Simulation summary

thermal Ir ALD process (precursor: (1,5-cyclooctadiene)(ethylcyclopentadienyl)iridium(I), reactant: N2H4, substrate: Ir(211)), doses: 10 Pa for 2 s then 100 Pa for 10 s, with 5 s purges, cod: 1,5-cyclooctadiene | a mean-field microkinetic model on rev-vdW-DF2 (worse than guessing on published processes) (remark: this model missed its lab check; every site acts as a step edge in the model; the precursor already loosens a ligand as it lands; the model has no sink for the precursor's carbon, so any that stays limits growth; rests on which adsorbates are assumed to crowd each other; the precursor may go on decomposing, so the real window may end far lower; the film may be impure) | lowest deposition temperature within the ALD window, scanned from 50 to 400 °C: 375 °C
aqueous conversion of [MoO2(C7H4O3)(OH)(H2O)]⁻ (distorted octahedral, singlet, ligand bound by 1 carboxyl O and 1 phenolic O) to [MoO2(C7H4O3)(OH)]⁻ (trigonal bipyramidal, singlet, ligand bound by 1 carboxyl O and 1 phenolic O), balanced by liquid water; ligand, in any protonation state: salicylate | ωB97M-V/SMD//B3LYP-D4 with no outer waters (remark: not checked against measurements) | ΔG°(25 °C): -3.6 kJ/mol
cubic Y2O3 (Ia-3), Al-Al pair (Al(Y)–Al(Y)), global-minimum configuration found for each charge state | DFT-HSE06 (remark: the supercell may bias an open shell's anisotropy; unreliable, as a carrier is only weakly bound; it may have changed its form; not checked against measurements) | thermodynamic transition level ε(0/-1) relative to the valence band maximum at a hydrostatic volumetric strain of -1.5%: 5.266 eV | charge transition level ε(0/-1) relative to the VBM at -2% biaxial strain in the (001) plane, most favorable defect orientation: 5.264 eV | (0/-1) charge transition level above the VBM at -1% strain under uniaxial stress along [110], most favorable defect orientation: 5.238 eV
AuAl2 (Fm-3m), Mo replacing Al | optB86b-vdW on r2SCAN geometries (remark: not checked against measurements; a moment differs between the k-meshes; may not be converged with the cell's size) | Mo impurity formation energy, referenced to bulk Mo and bulk Al: 2.75 eV
monoclinic ZrO2, Nb-Ge pair (Nb(Zr)–Ge(Zr)), charge +1, atom: O with 1 Ge at 1.93 Å, 1 Nb at 2.13 Å and 1 Zr at 2.20 Å, 1.9 Å from the defect | HSE06 ΔSCF on r2SCAN geometries (remark: such values missed their lab check) | O 1s binding energy shift with respect to the corresponding site in the pristine bulk: 0.51 eV | O 1s binding energy minus its site-averaged value in the defect-free lattice: 0.26 eV
amorphous SiO2 with a surface OH density of 4.1 nm⁻², intact adsorbed HNEtMe, adsorbed at an areal density of 0.69/nm² | r2SCAN on r2SCAN+rVV10 geometries (remark: one small patch, and a learned potential made the glass; the surface is metastable, as it has a lower form; at best metastable, as a reacted form is lower) | change in the vacuum energy level from the adsorbate-free to the adsorbate-covered surface: -0.34 eV
4H-SiC, C-S pair (C(i)–S(C)), at the h site of C, total magnetic moment 0 μ_B for q = 0 and 1 μ_B for q = -1 | DFT-r2SCAN (remark: it has rearranged away from the named sites; from an extrapolated curve; such barriers missed their lab check, and real ones can be far lower) | Marcus-theory energy barrier to electron capture, initial charge 0: 0.07 eV | hole capture barrier from Marcus theory (initial charge state -1): 2.40 eV
amorphous indium gallium zinc oxide with an atomic ratio of In:Ga:Zn = 4:1:1, O atom (bonded to 1 In, 1 Ga and 1 Zn; to 1 In, 2 Ga and 1 Zn without the defect; 2.37 Å from the defect) at an O vacancy (charge +2; the missing O was bonded to 2 In, 1 Ga and 1 Zn; nearest metals Zn at 2.2 Å, Ga at 2.3 Å, In at 2.5 Å, In at 2.5 Å and Ga at 3.2 Å) | DFT-r2SCAN (remark: such values missed their lab check; a learned potential made the glass; includes a lasting rearrangement of the glass) | ¹⁷O quadrupole coupling C_Q (eQV_zz/h): 3.40 MHz | EFG asymmetry parameter η: 0.64
amorphous indium gallium zinc oxide with an atomic ratio of In:Ga:Zn = 2:3:1, O atom (bonded to 1 In and 2 Ga; 1.73 Å from the defect) at an O vacancy holding two H (charge +2; as one H on metal and a hydroxyl; the missing O was bonded to 1 In and 2 Ga; nearest metals Ga at 1.8 Å, In at 2.2 Å, Ga at 2.5 Å, Ga at 3.4 Å and Ga at 3.8 Å) | LAK on r2SCAN geometries (remark: such values missed their lab check; a learned potential made the glass) | ¹⁷O quadrupole coupling C_Q (eQV_zz/h): -3.29 MHz
reaction CoCp(CO)2* → Co(CO)2* + (Cp)* on Si-terminated CoSi2(111) precovered with 6.1 I per nm², A = 1.49 nm² | optB88-vdW//rev-vdW-DF2 (remark: the same calculation in rev-vdW-DF2 missed its lab check on clean surfaces' barriers; the layer rearranges into a higher form than its reference, and a lower one may exist; the search may have missed a lower arrangement of the layer; a lower path may have been missed; only an estimate, as no saddle converged; DFT didn't follow the whole path) | reaction barrier measured from the adsorbed reactant: 2.37 eV | ETS relative to the gas-phase reactant: 1.69 eV
α-quartz GeO2, Si-Hf pair (Si(Ge)–Hf(Ge)), charge +1, spin 1/2, about C1 symmetry, nucleus: Ge with 4 O at 1.73 to 1.76 Å, 3.48 Å from the atom with the most spin | PBEsol on HSE06 geometries (remark: HSE06, which gave the structure, may spread the hole too far) | nuclear quadrupole coupling constant CQ of ⁷³Ge: -22.6 MHz | N↑ − N↓ in the atom's Voronoi cell: -0.001 electrons
polar orthorhombic Hf0.5Zr0.5O2(111) thin film (space group Pca2_1) with iridium (111) top and bottom electrodes shorted together, 6 cation planes thick, ordered alloy, fcc Ir strained to fit the film, abrupt single-domain model, polarization counted from cubic fluorite, with 1/2 O removed for each outermost cation at its top interface, at the top electrode | PBEsol on r2SCAN+rVV10 geometries (remark: the same calculation in r2SCAN+rVV10 missed its lab check; includes any change in the interface's bonding) | change in electron Schottky barrier height on polarization reversal (P away from minus toward the electrode): 0.01 eV
dissociation of [TiO(C3H4O4)(H2O)4]²⁺ into [TiO(C3H3O4)(H2O)3]⁺, H2O and H⁺ in water, ligand, in any protonation state: malonate | ωB97M-V/SMD//B3LYP-D4 with 12 explicit outer waters (remark: this method missed its lab check; the method's mean absolute error on like measurements is 1.6 log units) | pK_a at 25 °C: -3.6 | standard Gibbs free energy change for the reaction at 25 °C: -20.4 kJ/mol
wurtzite GaN, B-As pair (B(Ga)–As(N)), charge 0, Cs symmetry, local vibrational mode: the 3rd highest of 5, in a phonon gap | DFT-r2SCAN | mode kinetic energy fraction on N at 1.63 Å from the defect B atom (higher value of 2 such neighbors): 0.28 | fraction of the mode's kinetic energy on an N atom 1.63 Å from the defect's B (smaller fraction of 2 such atoms): 0.25 | fractional contribution of the defect's boron atom to the kinetic energy of the mode: 0.25 | fraction of the mode's kinetic energy on one N atom 1.65 Å from the defect B atom: 0.05 | vibration angle of the defect's B atom with respect to the c-axis: 89 deg
Al2Sc (Fd-3m), free-standing 0.36 nm thick (110) film, 3 atomic layers, both faces Al-terminated, 300 K, current along [001] | DFT-r2SCAN (remark: not checked against measurements; magnetic here, unlike the bulk, perhaps spuriously) | width-normalized ballistic conductance at ΔEF = -0.2 eV: 2.73 G₀/nm | width-normalized ballistic conductance at ΔEF = -0.1 eV: 2.52 G₀/nm | width-normalized ballistic conductance at ΔEF = +0.1 eV: 2.27 G₀/nm | width-normalized ballistic conductance at ΔEF = +0.2 eV: 2.13 G₀/nm
zinc blende AlN with B on 16.7% of the cation sites and Gd on 16.7% of the cation sites, stress-free, one quasi-random Al32B8Gd8N48 cell | DFT (LDA) (remark: not checked against measurements) | a-axis lattice constant: 4.391 angstrom
single-layer α-In2Se3-structured AlInSe3 with atomic planes Se/Al/Se/In/Se from the bottom up, polar form = fourfold metal below, reversed form = fourfold metal above, evaluated at the polar form's lattice | r2SCAN+rVV10 (remark: not checked against measurements) | closest Al–Se contact around 6-coordinate Al: 2.54 angstrom | max d(Al-Se) for CN(Al) = 6: 2.72 angstrom | closest In–Se contact around 4-coordinate In: 2.52 angstrom | max d(In-Se) for CN(In) = 4: 2.61 angstrom
adatom of fluorine on the (111)-oriented molybdenum surface, fluorine coverage of 1.9 nm⁻², most stable position | rev-vdW-DF2 | largest shift in a host atom's position: 0.07 angstrom | elastic energy of the host crystal: 0.08 eV
Ti2CN (I4_1/amd), Ir diffusion via vacancies, ordered-alloy cell, substitutional defect at Ti as a complex with a Ti monovacancy | optB86b-vdW on r2SCAN geometries (remark: not checked against measurements; activation energies built on it missed their lab check) | migration energy for three-dimensional diffusion: 4.16 eV | energy of the highest solute–vacancy exchange transition state above the lowest-energy solute–vacancy pair: 2.87 eV
(110) face of bare niobium, ordered monolayer of the thiol C6H6S (R-SH → RS* + ½ H2, R = phenyl), 4.34 molecules/nm², 2 per cell | optB88-vdW on rev-vdW-DF2 geometries (remark: not checked against measurements) | energy change per molecule on reaction of the gas with the uncoated surface (negative if energy is released): -3.12 eV
Ti5Si3 (P6_3/mcm), interstitial C diffusion | RPBE on rescaled r2SCAN geometries (remark: not checked against measurements; a lower path may have been missed) | Em along [001] (no ZPE): 3.27 eV | migration energy Em along [001] including r2SCAN ZPE: 3.24 eV
lateral Ti diffusion within the coincidence-lattice interface of Ir(111) on N-terminated TiN(111), near-coincidence 16:13 cell, rotated through 13.9°, TiN layer under 0.8% and 0.8% in-plane strain | RPBE (remark: the same calculation in r2SCAN missed its lab check; an idealized interface) | Ti interstitial(cy) migration barrier along [-101]: 2.19 eV | Ti interstitial(cy) migration barrier along [1-21]: 2.19 eV
amorphous Al2O3 with a surface OH density of 7.2 nm⁻², Ti atom (bonded to 4 O, and to O of the surface) of intact adsorbed Ti(OiPr)4, adsorbed at an areal density of 0.45/nm² | r2SCAN+rVV10 (remark: one small patch, and a learned potential made the glass; the surface is metastable, as it has a lower form; a bond of the surface opens) | shortest Ti-O bond distance: 1.75 angstrom | maximum Ti–O bond length: 1.99 angstrom | adsorbate–surface Ti–O bond length: 2.28 angstrom | z − z(top heavy atom of the adsorbate-free surface): 0.4 angstrom
Mn substituting for Al at the Al3Sc(111)/Ti-terminated TiN(111) coincidence interface, solute coverage 1 atom per 0.87 nm², 1:4 coincidence cell, 0° rotation, TiN strained -3.4% and -3.4% | RPBE (remark: not checked against measurements; an idealized interface, with no sites tried inside the TiN) | minimum segregation energy over all sites, relative to a substitutional site in bulk Al3Sc (negative if bound): 0.18 eV
amorphous indium gallium oxide with an atomic In:Ga ratio of 3:1, O atom (bonded to 4 In; 3.13 Å from the defect) at interstitial H (charge -1; as H on metal; nearest metals In at 1.8 Å, In at 1.9 Å, In at 2.9 Å, In at 3.2 Å and In at 3.3 Å) | HSE06 on r2SCAN geometries (remark: such values missed their lab check; a learned potential made the glass; usually not the lowest form at this charge) | ¹⁷O quadrupole coupling C_Q (eQV_zz/h): 3.15 MHz
ClF3(ads) on β-Si3N4(0001), surface termination 6.0 OH/nm² + 6.0 NH/nm², molecular adsorption, coverage 0.67 nm⁻² | RPBE-D3//r2SCAN+rVV10 (remark: not checked against measurements; the surface is metastable, as it has a lower form; at best metastable, as a reacted form is lower in r2SCAN+rVV10) | Ead (negative values indicate attraction to the surface): -0.46 eV
water-solvated [Pb(HPO4)(H2O)4] complex, roughly square pyramidal, singlet, ligand bound by 1 phosphoryl O, protonated at phosphoryl O; ligand, in any protonation state: phosphate | ωB97M-V/SMD//B3LYP-D4 with no outer waters | IAO charge on Pb: 1.32 e | HPO4 ligand group charge from intrinsic atomic orbital analysis: -1.51 e | IAO group charge averaged over the water ligands: 0.05 e | maximum hydrogen IAO charge: 0.423 e
wurtzite AlN (P6_3mc), O-Be pair (O(N)–Be(Al)), charge 0, Cs symmetry, atom: the defect's O, with 3 Al as neighbours | DFT-r2SCAN | largest wavenumber from the one-atom partial Hessian (rest of the lattice frozen): 581 cm-1 | middle principal Einstein frequency of the atom with the rest of the lattice held fixed: 560 cm-1 | Einstein wavenumber along the softest principal axis (all other atoms fixed): 366 cm-1
gaseous Ir(iPr-amd)(CO), name: carbonyl(N,N'-diisopropylacetamidinato)iridium | binary-encounter-Bethe (BEB) theory on G0W0 levels//ωB97X-D3(BJ) (remark: not checked against measurements) | total ionisation cross section σ_ion for 50 eV electrons: 37.0 Å² | total ionisation cross section σ_ion for 70 eV electrons: 38.9 Å² | total ionisation cross section σ_ion for 100 eV electrons: 37.8 Å² | total ionisation cross section σ_ion for 200 eV electrons: 30.1 Å² | total ionisation cross section σ_ion for 500 eV electrons: 17.7 Å² | total ionisation cross section σ_ion for 1000 eV electrons: 10.7 Å²
amorphous indium zinc oxide with an atomic In:Zn ratio of 2:1, O atom (bonded to 3 In and 1 Zn; 3.60 Å from the defect) at interstitial H (charge -1; as a hydroxyl; nearest metals Zn at 2.5 Å, Zn at 2.6 Å, In at 2.7 Å, In at 2.8 Å and In at 2.9 Å) | DFT-r2SCAN (remark: not checked against measurements; a learned potential made the glass; metals trap two of the electrons, and in HSE06 such forms are almost never as stable as charge +1; includes a lasting rearrangement of the glass; without the cell's charged background, about 0.2 eV higher per unit of positive charge; with the core hole its sign may differ) | initial-state chemical shift of the O 1s binding energy from its mean in the defect-free film: -0.10 eV | initial-state chemical shift of the O 1s XPS binding energy from the same atom's defect-free value: -0.10 eV
zinc-blende GaP, native P interstitial, N↑ − N↓ equivalent to 0 μB at q = +1 and 1 μB at q = 0, higher-lying local minimum at q = 0 | HISS (remark: such values missed their lab check) | E_rel (q = +1, from the q = 0 geometry): 0.60 eV | Huang–Rhys factor S for relaxation in charge state +1 from the geometry of charge state 0: 39 | energy of the effective phonon mode at charge +1, 1D configuration coordinate for the +1/0 transition: 15 meV | E_rel (q = 0, from the q = +1 geometry): 0.31 eV | Huang–Rhys factor S for relaxation in charge state 0 from the geometry of charge state +1: 20 | energy of the effective phonon mode at charge 0, 1D configuration coordinate for the +1/0 transition: 15 meV
ordered Mg0.25Zn0.75Se (P-43m), Pd in an interstitial position, alloy with an ordered atomic arrangement | DFT-HSE06 | nearest-neighbour Pd–Zn distance, charge state +2: 2.71 angstrom | nearest-neighbour Pd–Zn distance, charge state +1: 2.65 angstrom | nearest-neighbour Pd–Se distance, charge state 0: 2.64 angstrom